Computed values

| compound | case | functional | remark | result |
|---|---|---|---|---|
| O vacancy with added NH near the a-HfO2/a-InGa3Zn2O8 interface | d_int = 0.7 Å (in a-InGa3Zn2O8, from interface #1) | HSE06 | one site in one model; a nearby site is lower; a lower state of another sort isn't counted; a lower structure may be missing; the passivant doesn't stay bonded at the defect; includes a wider rearrangement of the stack; not checked against measurements | defect passivation energy versus isolated N2 and H2 molecules, negative if exothermic, E_F at mid-gap of amorphous InGa3Zn2O8 -0.32 eV; energy change on passivating with NH3 and liberating H2 (negative if exothermic), E_F at mid-gap of amorphous InGa3Zn2O8 0.79 eV |
| hexagonal SiC (4H, P6₃mc) with 3.0×10²¹ P atoms/cm³ occupying 6.25% of the Si positions | ordered neutral k-site dopants, 4 C neighbors, undoped-host lattice (r2SCAN), site sym. 3m, w/o SOC | r²SCAN | the same calculation in HSE06 missed its lab check; another form is close in energy, and other methods may prefer it | m*_opt (undoped host, rigid bands, same electron concentration) 0.509 m₀; unscreened plasma frequency ħω_p (rigid-band model of the undoped host, same electron density) 2.86 eV |